First-principles data

ScNbSi2 (No. 13)
functional: r²SCAN
elastic constant C11: 330 GPa
elastic constant C12: 26.2 GPa
elastic constant C13: 77.6 GPa
elastic constant C22: 322 GPa
elastic constant C23: 73.8 GPa
elastic constant C33: 333 GPa

MoRh2Pt2 (No. 12)
functional: r²SCAN
elastic constant C11: 451 GPa
elastic constant C12: 221 GPa
elastic constant C13: 183 GPa
elastic constant C22: 421 GPa
elastic constant C23: 224 GPa
elastic constant C33: 437 GPa